{"compound": "RaAuSeF", "space_group": "P4/nmm", "system": "-1% equibiaxial strain in (110)", "method": "DFT (PBEsol)", "lowest optical phonon at the zone centre (negative if imaginary) [cm⁻¹]": -57.02}
{"compound": "Cu2ZnSnSe4 (CZTSe)", "space_group": "I-42m", "system": "uniaxial ε_[110] = -2.4%, ε_⊥ = 0", "method": "r2SCAN meta-GGA", "lowest optical phonon at the zone centre (negative if imaginary) [cm⁻¹]": 56.74}
{"compound": "Ti2Ni", "space_group": "I4/mmm", "system": "+2.4% biaxial strain in the (001) plane, other dimensions held", "method": "HISS", "lowest optical phonon at the zone centre (negative if imaginary) [cm⁻¹]": 151.0}
{"compound": "GaB2P3", "space_group": "P3m1", "method": "r2SCAN meta-GGA", "lowest optical phonon at the zone centre (negative if imaginary) [cm⁻¹]": 114.0, "mean lattice thermal conductivity at 300 K [W/(m K)]": 73.12, "lattice thermal conductivity across the c axis at 300 K [W/(m K)]": 84.19, "lattice thermal conductivity along the c axis at 300 K [W/(m K)]": 50.98, "mean lattice thermal conductivity at 300 K with a single isotope of each element [W/(m K)]": 78.58}
{"compound": "Sb4Te4SeS", "space_group": "P2/m", "method": "DFT-LDA", "lowest optical phonon at the zone centre (negative if imaginary) [cm⁻¹]": 47.24}
{"compound": "Heusler MnIr2Ga", "method": "HSE12", "lowest optical phonon at the zone centre (negative if imaginary) [cm⁻¹]": 156.6}
{"compound": "Pb4SnSe3Te2", "space_group": "R3m", "method": "GFN1-xTB (tight binding)", "lowest optical phonon at the zone centre (negative if imaginary) [cm⁻¹]": 30.72}
{"compound": "2H-silicon", "system": "[0001] axis strained uniaxially by +1%", "method": "HSE12", "lowest optical phonon at the zone centre (negative if imaginary) [cm⁻¹]": 115.8}
{"compound": "CuScSe2", "space_group": "Pmm2", "system": "under 0.5 GPa", "method": "rVV10", "lowest optical phonon at the zone centre (negative if imaginary) [cm⁻¹]": 109.5}
{"compound": "BaZnAgSnGe", "space_group": "Imm2", "method": "DFT (PBEsol)", "lowest optical phonon at the zone centre (negative if imaginary) [cm⁻¹]": 15.63}
{"compound": "HgSn2ZnS4", "space_group": "C2/m", "method": "DFT (PBEsol)", "lowest optical phonon at the zone centre (negative if imaginary) [cm⁻¹]": -76.36}
{"compound": "LaGaSe2", "space_group": "P21", "system": "+1% biaxial strain in the (001) plane", "method": "DFT (PBEsol)", "lowest optical phonon at the zone centre (negative if imaginary) [cm⁻¹]": 32.38}
{"compound": "Al2Se5", "space_group": "I4/m", "system": "ε_biax = +1% in the (001) plane, all other strains zero", "method": "PBEsol+D3(BJ)-ATM", "lowest optical phonon at the zone centre (negative if imaginary) [cm⁻¹]": 99.92, "mean electronic relative permittivity": 10.90, "long-wavelength refractive index (mean over directions)": 3.301, "birefringence (extraordinary less ordinary index)": -0.862}
{"compound": "Cs2Rb2BeAsP", "space_group": "R3m", "system": "+2.25% biaxial strain in the (0001) plane, other dimensions held", "method": "r²SCAN+D3(BJ)-ATM", "lowest optical phonon at the zone centre (negative if imaginary) [cm⁻¹]": 30.01}
{"compound": "InGa2AlAs4", "space_group": "Amm2", "system": "uniaxial ε_[100] = -3%, ε_⊥ = 0", "method": "HSE06 hybrid DFT", "lowest optical phonon at the zone centre (negative if imaginary) [cm⁻¹]": 48.03}
{"compound": "ordered Ba0.5Sr0.5", "space_group": "Cmmm", "method": "SG4", "lowest optical phonon at the zone centre (negative if imaginary) [cm⁻¹]": 29.72}